DFT results

r2SCAN ΔSCF on r2SCAN+rVV10 geometries run on (0001) face of low quartz (α-SiO₂), terminated by geminal silanols at 9.7 per nm², In atom (bonded to 3 C, and to O of the surface) of intact adsorbed InMe3, coverage 0.70 per nm² (remark: its lab check passed, but had no case like this; its calibration, in a metal, may not carry over) finished: In 3d5/2 binding energy (referenced to the vacuum level of the adsorbate-free surface, calibrated to one measured line) = 449.48 eV
PBEsol ΔSCF on r2SCAN+rVV10 geometries run on hydroxylated bixbyite In₂O₃(111) surface with 3.4 bridging OH groups per nm², surface In atom (bonded to 6 O; 1.2 Å below the surface's top heavy atom; one of 10 alike) (remark: its calibration, in a metal, may not carry over) finished: In 3d5/2 photoelectron peak position on a vacuum-referenced binding-energy scale calibrated with one experimental line = 448.58 eV
PBEsol ΔSCF on r2SCAN+rVV10 geometries run on amorphous InGaZnO4 with 6.9 OH per nm², surface In atom (bonded to 4 O, and to Cl of the adsorbate; 1.3 Å below the adsorbate-free surface's top heavy atom) beside intact adsorbed TiCl4, coverage 0.86 per nm² (remark: its lab check passed, but had no case like this; one small patch, and a learned potential made the glass; the surface is metastable, as it has a lower form; its calibration, in a metal, may not carry over; a bond of the surface opens) finished: In 3d5/2 binding energy (referenced to the vacuum level of the adsorbate-free surface, calibrated to one measured line) = 449.51 eV
r2SCAN ΔSCF on r2SCAN+rVV10 geometries run on pristine InP(110), surface In atom (bonded to 2 P, and to 2 O of the adsorbate; 0.2 Å below the adsorbate-free surface's top heavy atom) beside reacted O3 (split into 3 × O (on In and P)), coverage 0.68 per nm² (remark: its lab check passed, but had no case like this; its calibration, in a metal, may not carry over; other products may be lower) finished: In 3d5/2 binding energy (referenced to the vacuum level of the adsorbate-free surface, calibrated to one measured line) = 449.61 eV